Calculated properties

Calculations on C_i at an asymmetric Σ27 GB in bcc Mo ((1 -4 1)/(-11 -4 5), 35.4°) (stability rank 14 (of 67 sites, from the most stable down) by ML interatomic potential, 0.79 solute atoms per nm² of area) with PBEsol (remark: not checked against measurements) yield a segregation energy from its most stable site in bulk Mo (negative if bound) of -1.50 eV.